Crystal; Symmetry; Case; Functional; Result
Ni3Pd2Sb6; P3m1; -; r2SCAN; total magnetic moment per atom 0.00 μ_B/atom
antifluorite Li2S; Fm-3m, #225; (331) facet; r²SCAN+rVV10; surface formation energy 0.62 J/m2